DFT results

When Ca2NaIO6 (space group P2_1/c) is calculated with r2SCAN meta-GGA, the optical dielectric constant calculated with r2SCAN is 3.18.
We ran r2SCAN meta-GGA on FeAsTe (space group P21/c) and found that its optical dielectric constant calculated with r2SCAN is 21.33.
We ran r2SCAN meta-GGA on GaInCuAgTe4 (space group I-4) and found that its optical dielectric constant calculated with r2SCAN is 11.02.